N2S3O2 (space group C2/c) (at p = 4 GPa) was studied in r2SCAN+D3(BJ), where its lowest zone-center optical phonon frequency (negative if imaginary) equals 49.92 cm-1. Co2GeS4 (space group I-42m) was studied in TM (remark: doubtful: it includes the strain energy of another functional's geometry), where its formation energy from the elements equals -0.35 eV/atom. Ir10CoNi (space group I4/mmm) was studied in DFT-PBEsol, where its density of states N(E) averaged over approximately EF ± 0.4 eV equals 1.077 states/eV per atom, its spin polarization P close to the Fermi level equals -9.46 % and its largest atomic spin magnetic moment equals 1.350 μB. Within WC, CaFeO2 (space group P4/mmm) is found to have a magnetic moment of 0.76 Bohr magnetons per atom. Within SevenNet-0 (machine-learned potential), NaMgBO3 (space group P-1) (remark: without LO-TO splitting) is found to have a highest phonon wavenumber at q = 0 (without LO–TO splitting) of 1243 cm-1. Within DFT-r2SCAN, Ba2SrB2O6 (space group C2/m) is found to have a volume of 14.7 Å3/atom. Within r2SCAN+rVV10, ZrNi4Zn (space group F-43m) is found to have a density of states N(E) averaged over approximately EF ± 0.2 eV of 0.591 states/eV per atom. Within DFT-r2SCAN, HfV5 (space group P-3m1) (on the lattice of NbV5) is found to have a density of states N(E) averaged over approximately EF ± 0.2 eV of 1.527 states/eV per atom, a free-carrier plasma energy averaged over all directions of 4.681 eV, an in-plane Drude plasma frequency of 4.479 eV, a free-carrier plasma energy in the c direction of 5.061 eV, a bulk resistivity × MFP, directional mean of 7.172 10⁻¹⁶ Ω m² and a basal-plane ρλ of 7.335 10⁻¹⁶ Ω m². LiGeP (space group P3m1) was studied in LDA (VWN), where its electron band mass equals 0.36 m₀. Within MACE-MPA-0 (machine-learned potential), InCrO2 (space group R-3m) is found to have a lowest zone-center optical phonon frequency (negative if imaginary) of -31.44 cm-1. CaMgAgY (space group F-43m) (+3.6% strain applied along the [110] axis) was studied in DFT-HSE06, where its density of states N(E) averaged over approximately EF ± 0.2 eV equals 0.646 states/eV per atom, its average Fermi velocity equals 5.391 10⁵ m/s, its strain energy equals 6.227 meV/atom and its stress along the uniaxial loading direction (positive for tension) equals 2.116 GPa. Within DFT-PBEsol, YHf2N3 (space group P-3m1) (+2% uniaxial strain along [0001], other dimensions held) is found to have a density of states N(E) averaged over approximately EF ± 0.2 eV of 0.257 states/eV per atom, a strain energy of 6.555 meV/atom and a stress along the uniaxial loading direction (positive for tension) of 8.415 GPa.